DFT results

With r2SCAN+rVV10, we obtain for LiInThBr₆ in P-31c a formation energy from the elements of -1.61 eV/atom. Calculations on TlAgB2Cl8 in R-3 with r2SCAN+rVV10 yield a formation energy from the elements of -1.11 eV/atom. Calculations on Zr₂Ni₉In in P4/mmm with DFT-r2SCAN yield a formation energy from the elements of -0.30 eV/atom. Calculations on Sc₂SnSe₄ in C2/m with r2SCAN+rVV10 yield a formation energy from the elements of -1.48 eV/atom. With DFT-r2SCAN, we obtain for Y₂VIr₄Ge₃ in P-4m2 a formation energy from the elements of -0.83 eV/atom. With DFT-r2SCAN, we obtain for Sr4Cu2Au5 in P2/m a formation energy from the elements of -0.59 eV/atom. With DFT-r2SCAN, we obtain for AlCr₄S₈ in F-43m a formation energy from the elements of -1.03 eV/atom. Calculations on Li₂MgPd₃O₈ in R-3m with DFT-r2SCAN yield a formation energy from the elements of -1.30 eV/atom. With r2SCAN+rVV10, we obtain for CsNa2CeBr8 in P2/m a formation energy from the elements of -1.63 eV/atom. With DFT-r2SCAN, we obtain for Rb₃KRu₂O₈ in P-3m1 a formation energy from the elements of -1.48 eV/atom. With DFT-r2SCAN, we obtain for Sm₃Cu₄Ge₄ in Immm a formation energy from the elements of -0.68 eV/atom. Calculations on TaNbW₄Mo₂ in P-4m2 with DFT-r2SCAN yield a formation energy from the elements of -0.10 eV/atom. Calculations on LiAgTeCl6 in P-31c with r2SCAN+rVV10 yield a formation energy from the elements of -1.05 eV/atom. With DFT-r2SCAN, we obtain for CoCu₂ in Cmcm a formation energy from the elements of 0.11 eV/atom. With r2SCAN+rVV10, we obtain for Rb4RhTeCl12 in P4/mmm a formation energy from the elements of -1.55 eV/atom. Calculations on ScMg₄Pd₁₅ in P4/mmm with DFT-r2SCAN yield a formation energy from the elements of -0.54 eV/atom. Calculations on FeSi-type TcSi with DFT-r2SCAN yield a formation energy from the elements of -0.52 eV/atom. With DFT-r2SCAN, we obtain for Tb3In5S12 in P21/m a formation energy from the elements of -1.38 eV/atom. Calculations on Ba₄Cu in I4/m with DFT-r2SCAN yield a formation energy from the elements of 0.04 eV/atom. Calculations on Mg₅Au₃In in P6₃/mcm with DFT-r2SCAN yield a formation energy from the elements of -0.45 eV/atom. With r2SCAN+rVV10, we obtain for C₁₄H₁₄CoN₈O₂ in P2₁/c a formation energy from the elements of -0.03 eV/atom. With DFT-r2SCAN, we obtain for YRhPd₂B in P4/mmm a formation energy from the elements of -0.72 eV/atom. Calculations on FrH₂I in Pmmn with r2SCAN+rVV10 yield a formation energy from the elements of -0.84 eV/atom. Calculations on UV₂Al₂₀ in Fd-3m with DFT-r2SCAN yield a formation energy from the elements of -0.21 eV/atom.